* the gas-phase ligand exchange Ga(C2H5)3 + SiCl(CH3)3 → Ga(C2H5)2Cl + Si(CH2CH3)(CH3)3: PW6B95-D3(BJ)//ωB97X-D3(BJ) (remark: not checked against measurements) enthalpy change of the reaction at 298 K -46.1 kJ/mol
* reaction Ir(Me-amd)(CO)2* + O* → Ir(Me-amd)(CO)* + CO2* on Ir(111) precovered with 7.4 O per nm², 1.61 nm² cell, Me-amd: N,N'-dimethylacetamidinate: rev-vdW-DF2 (remark: this method missed its lab check on clean surfaces' barriers; the barrier may be too high, as the path starts above the reactants' lowest state; the barrier may be too low, as DFT didn't follow the whole path; DFT didn't follow the whole path) barrier height from the separately adsorbed reactants 1.68 eV
* an α-In2Se3-type monolayer of Al2Se2Te (Se-Al-Se-Al-Te from the bottom), the polar form is the one with its fourfold metal below, in the reversed form with its fourfold metal above, on the polar form's lattice: HSE06 on r2SCAN+rVV10 geometries (remark: not checked against measurements) ΔE relative to the polar phase 83.20 meV per 5-atom cell, vacuum-to-vacuum electrostatic potential step (top minus bottom) 1.941 V
* monoclinic HfO2(001) after amination, bearing bridging NH2 at 3.8 nm⁻² and bridging OH at 3.8 nm⁻², band of the antisymmetric N-H stretch of NH2 bonded to two Hf (3 modes per cell) at the reacting site before the step N-H* + HfCl4 → N-HfCl3* + HCl, 1.1 nm² cell: PBEsol (remark: such values missed their lab check in r2SCAN+rVV10) harmonic vibrational frequency (intensity-weighted average) 3483 1/cm
* 4H-SiC(0001) slab whose top-layer Si atoms are each capped with a single H, etch step (*C)3Si• + ClF3(g) → (*C)3SiF + ClF2(g) (the dangling bond taking F from ClF3), 0.98 nm² cell: HSE06-D3(BJ)//r2SCAN+rVV10 with a ωB97M-V cluster correction (remark: not checked against measurements; a state is metallic, and so sensitive to the k-mesh; its electronic state is in doubt; on the hexagonally stacked one of this polytype's two terraces) ΔE (separated reactants → adsorbed products) -4.77 eV
* anosovite-type Ta3N5, Pt_i, with the pure elements as reservoirs: rev-vdW-DF2 with HSE06 band edges (remark: a lower state may be missing; not checked against measurements) defect formation energy at mid-gap 1.13 eV, thermodynamically stable charge state at EF = E_VBM + Eg/2 2 e
* gas-phase formation of SiH3Br and BH2Br from SiH2Br2 and BH3 via ligand exchange: r2SCAN-D4//ωB97X-D3(BJ) (remark: not checked against measurements) enthalpy change of the reaction at 298 K -4.7 kJ/mol
* hexagonal La2O3 (P-3m1), Al_La–Ge_La pair, charge 0, spin 1/2, about C1 symmetry, nucleus: La with 7 O at 2.38 to 2.80 Å, 5.42 Å from the atom with the most spin: HSE06 (remark: this charge is never the stable one) local spin population from Voronoi analysis 0.003 electrons, local p-channel spin population (PAW-sphere projection) 0.001 electrons, d-projected spin magnetization within the atom's PAW sphere 0.001 electrons
* beta-Si3N4, Hf_Si–P_Si pair, charge -3, atom: Hf with 6 N at 1.94 to 2.85 Å, part of the defect: r2SCAN ground-state Bader charge of Hf 2.33 e
* gaseous IrO2F, name: fluorodioxoiridium: binary-encounter-Bethe (BEB) theory on G0W0 levels//ωB97X-D3(BJ) (remark: not checked against measurements) σ_max (total electron-impact ionization) 9.03 Å², electron energy at which the ionization cross section peaks 98 eV
* H interstitial in an amorphous Sn-Zn mixed oxide (Sn:Zn = 1:2 by moles of metal), 154-atom sample no. 5, Fermi level at the conduction band minimum, against ½H2: HISS (remark: a learned potential made the glass; not checked against measurements; includes a lasting rearrangement of the glass) minimum formation energy across sites in the -1 charge state (O–H configuration with two electrons trapped nearby) -1.18 eV
* a free-standing (-111) film of 6 cation layers cut from monoclinic (P21/c) ZrO2, 2×1 cell, bare, doped with 2 Y for Zr and 1 O vacancy per 89 Å² cell, dopants in the outermost cation layer: LDA on r2SCAN+rVV10 geometries (remark: not checked against measurements) solution energy relative to bixbyite Y2O3 and monoclinic ZrO2 -0.444 eV per Y, Δ(E_vac,near − E_vac,far) on doping (faces near to and far from the dopants) -0.47 eV
* amorphous Al2O3 on amorphous InGa3Zn2O8, O vacancy with added NH (charge 0; 0.6 Å into the amorphous Al2O3 from the interface; nearest its centre are H at 0.5 Å, N at 0.5 Å and Al at 2.0 Å) in a stack: PBEsol on HSE06 geometries (remark: atoms' shifts narrowly missed their lab check; one small model of the interface; includes a wider rearrangement of the stack) initial-state Al 2p binding energy shift due to the defect, for a single atom 2.0 Å from the defect centre -0.25 eV, initial-state Al 2p core-level shift (CLS) in binding energy due to the defect for a single atom at 2.1 Å from its centre (lower in value of 2 inequivalent sites there) -0.22 eV, initial-state contribution to the defect-induced Al 2p binding-energy shift ΔEB of an individual atom 2.1 Å from the defect center (algebraically higher of 2 distinct shifts at that distance) -0.06 eV, initial-state O 1s binding energy shift due to the defect, for a single atom 2.5 Å from the defect centre 0.20 eV, initial-state O 1s binding energy shift due to the defect, for a single atom 2.6 Å from the defect centre -0.37 eV, defect-induced initial-state O 1s binding-energy shift for one atom 2.8 Å from the defect center (3rd highest value among 3 site types at that distance) -0.13 eV
* bare Al(111), band of the C-C stretch of CH2 bonded to C and Ru (mixed with the C-C stretch of CH3 bonded to C; one mode per cell) at the reacting site after the step Ru(dmbd)(CO)3 → Ru(dmbd)(CO)2* + CO* (dmbd = 2,3-dimethylbutadiene), 1.1 nm² cell: r2SCAN+rVV10 (remark: the product may have lower forms) average interatomic distance in the bonds that stretch 1.430 Å, longitudinal Cartesian force constant between the bonded atoms 28.0 eV/Å², relative weight of the specified vibration in the band 49 %
* β-Ga2O3 (C2/m), interstitial Si, charge +4, no free-carrier scattering, averaged over directions: PBEsol (partly with r2SCAN force constants) + T-matrix and Boltzmann transport (remark: the same calculation in r2SCAN missed its lab check on dopants that give free carriers; the defect's scattering is probably a little low; rough, as a distortion around the defect is nearly unstable) lattice thermal conductivity at 300 K for a defect concentration of 1 × 10¹⁷ cm⁻³ 16.9 W m-1 K-1, lattice thermal conductivity at 300 K for a defect concentration of 1 × 10¹⁸ cm⁻³ 16.6 W m-1 K-1, phononic thermal conductivity at 300 K with 1 × 10¹⁹ defects per cubic centimetre 14.6 W m-1 K-1, κph (T = 300 K, N_def = 1 × 10²⁰ cm⁻³) 8.59 W m-1 K-1, phonon thermal conductivity at 300 K and a defect density of 1 × 10²¹ cm⁻³ 3.37 W m-1 K-1
* NbN (P-6m2), Zn on N's site: r2SCAN (remark: not checked against measurements) dissolution energy of Zn with bulk Zn and N2 as reference states 8.81 eV
* elementary step *HCl → *Cl + *H on the Al-terminated (10-11) surface of Ni2Al3: r2SCAN+rVV10//rev-vdW-DF2 (remark: the same calculation in rev-vdW-DF2 missed its lab check) intrinsic activation energy of the surface step, from the adsorbed reactant 0.01 eV, transition-state level on the energy profile, with the gas-phase reactant as zero -0.28 eV
* baddeleyite (ZrO2), C_O–Si_Zr pair, charge +3, spin 1/2, on the O site with 3 Zr at a mean 2.09 Å, about C1 symmetry, nucleus: Zr with 7 O at 2.05 to 2.46 Å, 3.21 Å from the atom with the most spin: PBEsol on HSE06 geometries e²qQ/h (⁹¹Zr) -37.4 MHz, local spin population from Voronoi analysis 0.017 electrons
* a shorted capacitor of polar (Pca21) ZrO2 (001) between Si-ended CoSi2(001) electrodes, 8 cation planes thick, fluorite-type CoSi2 strained to fit the film, abrupt single-domain model, polarization counted from cubic fluorite: self-consistent HSE06 on r2SCAN+rVV10 geometries (remark: not checked against measurements; a hybrid is unreliable in the metal) out-of-plane electric field Ez inside the film (negative if antiparallel to P) 0.5 MV/cm
* Cu substituting for Ni at the Σ5 (210)[001] symmetric tilt grain boundary in CsCl-type NiAl, one solute atom per 0.73 nm²: r2SCAN (remark: not checked against measurements; the host has moments that may be an artifact) Rice-Wang change in work of separation per solute atom, solute at its most stable site on either fracture surface (negative if embrittling) -0.46 eV, change in work of separation per unit area (solute at its most stable site on either fracture surface) -0.10 J/m2, surface segregation energy from a substitutional site in bulk NiAl, solute at its most stable site on either fracture surface (negative if bound) -0.77 eV
* amorphous HfO2 on amorphous Al2O3, Hf atom (bonded to 6 O at 1.99 to 2.23 Å; 4.7 Å from the defect's centre; 1.6 Å into the amorphous HfO2 from the interface) at an O vacancy with added H (charge +3; 1.2 Å into the amorphous HfO2 from the interface) in a stack: r2SCAN ΔSCF on HSE06 geometries (remark: atoms' shifts narrowly missed their lab check; one small model of the interface; includes a wider rearrangement of the stack; atoms move off their sites; the passivant doesn't stay bonded at the defect; the frozen core made Hf's shifts 21% too large in test molecules) EB − ⟨EB⟩ for Hf 4f (average taken inside the amorphous HfO2 without the defect) 0.35 eV
* Si(111), with one F on each top Si atom, Cl atom (bonded to Si of the surface) of reacted ZrCl4 (split into Cl3FZr (with F from the slab, on F) and Cl (on Si)), coverage 0.87 per nm²: HSE06 ΔSCF on r2SCAN+rVV10 geometries (remark: its lab check passed, but had no case like this; an idealized termination; other products may be lower) Cl 2p3/2 BE (vs. E_vac of the adsorbate-free surface, one-point calibration to experiment) 205.43 eV
* interstitial Ir in amorphous CaMgSi2O6, charge +3, Fermi level at mid-gap, mean over cells' lowest sites: r2SCAN+rVV10 on r2SCAN geometries (remark: not checked against measurements; a learned potential made the glass) formation energy in the Ir-rich limit (bulk Ir reference) 4.91 eV, solution energy with a gas-phase Ir atom as reference -2.67 eV
* wurtzite AlN (P63mc), Sc on Al's site next to a vacancy of Al, charge -3, atom: N with 3 Al at 1.78 to 1.80 Å, 2.1 Å from the defect: PBEsol ΔSCF on r2SCAN geometries (remark: such values missed their lab check) N 1s binding energy shift with respect to the pristine bulk -2.87 eV
* Ru (P63/mmc), brittle cleavage along a (0001) sheet of Hf solutes occupying Ru lattice sites, 3.95 Hf per nm² or 1 per 4 primitive cells of the plane, neutral cell, cut between atomic planes 2.13 Å apart: r2SCAN (remark: not checked against measurements) ideal work of separation to form two relaxed surfaces 5.31 J/m2
* alpha-GaN, Ca_Ga–Ge_Ga pair, charge +1, spin 1/2, about C1 symmetry, nucleus: Ca with 4 N at 2.19 to 2.27 Å, part of the defect, 2.25 Å from the atom with the most spin: DD-PBE0 on HSE06 geometries (remark: the isotropic part lacks core polarization) isotropic ⁴³Ca hyperfine coupling a -9.39 MHz, anisotropic ⁴³Ca hyperfine constant b (A∥ = a + 2b) -6.98 MHz
* amorphous In-Zn-O with In:Zn = 1:5, nearest metal to an H on metal at an O vacancy holding one H (charge +1): LAK ΔSCF on r2SCAN geometries (remark: not checked against measurements; a learned potential made the glass; some sites include a lasting rearrangement of the glass) site-to-site variation (1σ) in the Zn 2p core-level shift across the 18 sites where the atom in question is Zn 0.19 eV
* polar orthorhombic (Pca21) ZrO2 with Zn on 3.12% of the cation sites and W on 3.12% of the cation sites, stress-free, one quasi-random Zr30ZnWO64 cell, uniform polarization reversal with the polar and spacer layers swapping roles: PBEsol (remark: the same calculation in r2SCAN+rVV10 missed its lab check; another path to the same state is lower; real films switch at far lower fields) intrinsic coercive field from max. dE/dP along the path, forward switching 10.8 MV/cm, intrinsic coercive field for backward switching, from the steepest slope of the energy path 12.3 MV/cm
* bixbyite Y2O3, Ca_Y–Hf_Y pair, charge -1, spin 1/2, on the Y site with 6 O at a mean 2.28 Å and the Y site with 6 O at a mean 2.28 Å, about C1 symmetry, nucleus: O with 4 Y at 2.22 to 2.28 Å, 4.15 Å from the atom with the most spin: r2SCAN on HSE06 geometries (remark: in a test radical the isotropic part was over 25% off the all-electron value) isotropic hyperfine parameter a for ¹⁷O -18.2 MHz, anisotropic part b of the ¹⁷O hyperfine interaction (A∥ = a_iso + 2b) -3.89 MHz
* amorphous In-Ga oxide (In:Ga = 2:1), In atom (bonded to 5 O and 1 H; to 6 O without the defect; 2.23 Å from the defect) at an O vacancy holding one H (charge -1; as H on metal; the missing O was bonded to 4 In; nearest metals In at 2.0 Å, In at 2.2 Å, In at 2.4 Å, In at 2.6 Å and Ga at 3.4 Å): HSE06 on r2SCAN geometries (remark: such values missed their lab check, which had only other elements; a learned potential made the glass; it may ionize in a larger cell; metals trap two of the electrons, and in HSE06 such forms are almost never as stable as charge +1; includes a lasting rearrangement of the glass) C_Q (e²qQ/h) of ¹¹⁵In -346 MHz
* reaction AlH(Cp)* → AlH* + (Cp)* on Al/Co-terminated CoAl(110): harmonic transition-state theory on RPBE//rev-vdW-DF2 (remark: an adsorbate's ring lies on the surface, and has nearly left its metal) log10(kf/s⁻¹) at 200 °C 6.6, log10(kf/s⁻¹) at 300 °C 7.8, log10(kf/s⁻¹) at 400 °C 8.6
* [TiF(OH)(H2O)4]+ in aqueous media, octahedral, doublet: B3LYP-D4/C-PCM with no outer waters highest vibrational wavenumber in the harmonic approximation 3852 1/cm